First-principles data

r²SCAN gives BaCu2SnSeS3 (P1) a powder SHG coefficient of 56.3 pm/V, a maximum SHG coefficient d for parallel pump and harmonic polarizations of 78.6 pm/V and a Miller δ of 0.256 pm/V.

HSE06 with spin–orbit coupling gives holes in triclinic CaSi<sub>2</sub>O<sub>5</sub> a Seebeck coefficient at 600 K and a carrier concentration of 1e+18 cm⁻³ of 738 uV/K, a Seebeck coefficient at 600 K and a carrier concentration of 1e+19 cm⁻³ of 539 uV/K, a Seebeck coefficient at 600 K and a carrier concentration of 1e+20 cm⁻³ of 341 uV/K and a Seebeck coefficient at 600 K and a carrier concentration of 1e+21 cm⁻³ of 142 uV/K.

r²SCAN with spin–orbit coupling gives monoclinic CuAuTeSe<sub>3</sub> (P2<sub>1</sub>/m, no. 11) (remark: The undoped crystal's own electrons and holes change the coefficient by 10 μV/K or more up to 10¹⁹ per cm³ at 300 K, up to 10²⁰ at 600 K and up to 10²⁰ at 900 K, and the second set's often at heavier doping and lower temperature too. Those values, of which some even have their sign reversed, hang on the gap, and on giving electrons and holes the same relaxation time. r2SCAN usually makes a gap too narrow. HSE06 gives these bands a gap of 0.37 eV) a ratio of electrical conductivity to relaxation time at room temperature without doping of 0.61 ×10¹⁸ per Ω m s, a ratio of electrical conductivity to relaxation time at 600 K without doping of 2.4 ×10¹⁸ per Ω m s and a ratio of electrical conductivity to relaxation time at 900 K without doping of 4.8 ×10¹⁸ per Ω m s.

HSE06 predicts that triclinic Sr<sub>2</sub>Co<sub>3</sub>O<sub>8</sub> (P-1, no. 2) has an ion-clamped dielectric constant of 5.83, a n of 2.41, a birefringence of 0.656, a R (below E<sub>g</sub>) of 0.172 and an electronic polarizability of 23.0 Å³ per formula unit.

PBEsol with spin–orbit coupling predicts that hexagonal La<sub>3</sub>Pt<sub>2</sub>CuIn<sub>3</sub> (P-62m, no. 189) has a plasma frequency along the a axis of 2.3 eV and an ω<sub>p</sub> (E ∥ c) of 4.7 eV.

HSE06 predicts that the Cd 3d5/2 core level of chalcopyrite cadmium silicon arsenide (I-42d, no. 122) has a VBM-referenced binding energy (BE) of 402.13 eV.

HSE06 with spin–orbit coupling predicts that holes in tetragonal CdZn<sub>3</sub>Se<sub>4</sub> (P-4m2, no. 115) has a maximum PF/τ at room temperature of 7.0 ×10¹⁰ W/(m K² s), a maximum PF/τ at 600 K of 19 ×10¹⁰ W/(m K² s) and a maximum PF/τ at 900 K of 31 ×10¹⁰ W/(m K² s).

r²SCAN+U predicts that monoclinic Cr<sub>2</sub>Ti<sub>2</sub>O<sub>7</sub> (C2/m, no. 12) (remark: has imaginary modes) has a lowest phonon frequency ω<sub>min</sub> (imaginary shown as negative) of -47 cm-1, a maximum phonon frequency of 1067 cm-1 and a highest zone-centre LO frequency of 1067 cm-1.

r²SCAN+U gives monoclinic CaNi<sub>2</sub>O<sub>4</sub> (P2/c, no. 13) (temp. 600 K) a lattice contribution to the thermal conductivity parallel to a of 3.3 W/m·K, a lattice thermal conductivity along [010] of 5.0 W/m·K and a κ<sub>L</sub> along c of 3.0 W/m·K.

r²SCAN predicts that monoclinic Y<sub>2</sub>ScAlO<sub>6</sub> (P2<sub>1</sub>/c, no. 14) has an Y RMS displacement per axis at 0 K of 0.035 Å, a Sc RMS displacement per axis at 0 K of 0.038 Å, an Al RMS displacement per axis at 0 K of 0.042 Å and an O RMS displacement per axis at 0 K of 0.053 Å.

r²SCAN gives trigonal HgSb<sub>2</sub> (P-3m1, no. 164) a median phonon energy weighted by contribution to the resistivity at 77 K of 5.2 meV.

HSE06 with spin–orbit coupling gives holes in orthorhombic Ba<sub>4</sub>RhSbO<sub>8</sub> (Cmmm, no. 65) a Seebeck coefficient at room temperature and a carrier concentration of 1e+18 cm⁻³ of 633 uV/K, a Seebeck coefficient at room temperature and a carrier concentration of 1e+19 cm⁻³ of 436 uV/K, a Seebeck coefficient at room temperature and a carrier concentration of 1e+20 cm⁻³ of 248 uV/K and a Seebeck coefficient at room temperature and a carrier concentration of 1e+21 cm⁻³ of 108 uV/K.